First-principles data

Crystal	Space group	System	Functional	Remark	Result	lab value
tetragonal Cs2Se4TlV	I-42m	(100) surface plane, 8.4 Å film	r2SCAN+D3(BJ)	-	ionisation energy 5.43 eV	-
Ba2BiTaO6	C2/m	As substituting for Bi, 1 in 4	r2SCAN+rVV10	-	substitution energy -0.08 eV	-
monoclinic Ga6InP3Sb4	Cm	neutral Ga(Sb) center (site 3 of 4), 42-atom cell	r2SCAN	-	average displacement of first-nearest-neighbor atoms away from the defect site -0.164 Å; largest displacement magnitude among host-lattice atoms 0.180 Å	-
tetragonal N2Ti5V3	I4/mmm	-	HISS	-	mean density of states in a window of roughly ±0.4 eV centred on E_F 0.399 states/eV per atom; VRH shear modulus G 126.2 GPa; E_VRH 316.4 GPa; highest Γ-point phonon frequency of the simulation cell 677.0 cm⁻¹; Hill-averaged Poisson ratio 0.254; longitudinal sound velocity v_l (polycrystalline) 8.494 km s⁻¹	-
orthorhombic BrCs2I3Sn	Immm	(100) surface plane, 8.6 Å film	PET-OMat-S (machine-learned potential)	-	surface energy σ 0.09 J/m2	-
trigonal MoS3SeTa	P3m1	Bi(Se) center (next to 3 Ta), 1 in 6	BEEF-vdW	doubtful: it includes the strain energy of another functional's geometry	substitution energy 1.74 eV	-
orthorhombic HfIn6Zr5	Immm	(001) surface plane, 13.2 Å film	r2SCAN	-	mean density of states in a window of roughly ±0.2 eV centred on E_F 0.711 states/eV per atom	-
rhombohedral AlFe4Si2V	R-3m	-	HSE06	-	computed maximum bandgap in the neighbourhood of the Fermi energy 1.436 eV; computed energy gap between occupied and unoccupied states 1.436 eV	-
triclinic Au2Bi2Ge	P-1	(010) surface plane, 6.0 Å film	HSE06	doubtful: it includes the strain energy of another functional's geometry	surface energy σ 0.31 J/m2	-
tetragonal HfMg3Pd4	P4/mmm	-	MS-PBEl	doubtful: it includes the strain energy of another functional's geometry	ΔE_f -0.74 eV per atom	-
Y3O	P6322	neutral O vacancy, 24-atom cell, Y-rich	PBEsol	-	energy of formation 0.01 eV	-
BaAl4S7	Pmn21	As substituting for S (site 3 of 4), 1 in 14	r2SCAN+rVV10	-	total spin magnetic moment of the cell 1 μ_B; highest spin magnetic moment among all atomic sites 0.382 μ_B	-
tetragonal Ge2LaPdSi	I4mm	(100) surface plane, 11.1 Å film	r2SCAN+D3(BJ)-ATM	-	surface energy σ 1.12 J/m2	-
Mg6Pd2Cu	P-3m1	(11-20) surface, 4.6 Å film	r2SCAN	-	surface energy σ 0.84 J/m2	-
Ir4Pt2Al3Co3	I4/mmm	-	PET-OMat-S (machine-learned potential)	-	transverse wave speed c_T in a polycrystalline solid 2.552 km s⁻¹; Debye temperature from elastic constants 356.5 K	-
Hf3Ta4NbC8	P2/m	Sc substituting for Ta (site 1 of 3), 1 in 8	PBEsol	-	substitution energy -0.25 eV	-
tetragonal AsGaSn2	I-42d	-	r2SCAN	-	Debye temperature from elastic constants 252.2 K	-
tetragonal IrNi2	I4/mmm	Pt(Ir) center, 5.88% Pt	PBEsol	-	cell parameter a 2.617 Å; lattice parameter c 10.27 Å; average nearest-neighbor distance at the 12-coordinate dopant site 2.590 Å; atomic volume change ΔΩ/Ω_0 0.102 %	-
monoclinic CN3Nb2Ta6	P2/m	neutral V(Ta) center (site 2 of 3), 24-atom cell	MS1	-	mean density of states in a window of roughly ±0.4 eV centred on E_F 0.408 states/eV per atom	-
LiSnBr3	R3c	Al substituting for Sn, 1 in 8	PBEsol	-	computed energy gap between occupied and unoccupied states 0.382 eV	-
tetragonal Ir2PtZr	P4/mmm	-	r2SCAN	-	cell parameter a 3.999 Å; lattice parameter c 3.918 Å	-
rhombohedral HgS3SeZn3	R3m	(11-20) surface plane, 7.8 Å film	PBEsol	-	ionisation energy 5.86 eV	-
Pd4SeS7	P3m1	-	rVV10	-	cell volume per atom 18.6 A^3/atom	-
AuCuIn2Te4	I-4	-	HSE06	-	computed maximum bandgap in the neighbourhood of the Fermi energy 0.652 eV; computed energy gap between occupied and unoccupied states 0.652 eV	-
YNiP2	I-4m2	Te substituting for P, 1 in 18	HSE06	-	substitution energy 0.96 eV	-
SnTi3	-	(110) slab, about 10 Å thick, with In for the outermost Sn	PBEsol	-	workfunction 4.34 eV	-
monoclinic MoSSe3W	P2_1/m	neutral V(W) center, 24-atom cell, from the pure elements	rVV10	-	energy of formation 4.11 eV	-
cubic InLiNiZr	F-43m	neutral V(Zr) center, 32-atom cell	r2SCAN	-	average displacement of first-nearest-neighbor atoms away from the defect site -0.453 Å; largest displacement magnitude among host-lattice atoms 0.985 Å	-
Sr3CaGe2S8	C2	-	GLLB-SC	-	electron band mass 0.55 m_0	-
monoclinic La2Se3	P2_1/m	(010) surface plane, 10.6 Å film	PBEsol	-	ionisation energy 5.48 eV	-
orthorhombic AsBaPt3	Cmcm	(100) surface plane, 12.7 Å film	r2SCAN	-	surface energy σ 0.85 J/m2	-
trigonal CSi	P3m1	-	r2SCAN	-	computed maximum bandgap in the neighbourhood of the Fermi energy 2.122 eV; computed energy gap between occupied and unoccupied states 2.122 eV	CSi (4H, P63mc): band gap = 3.3 eV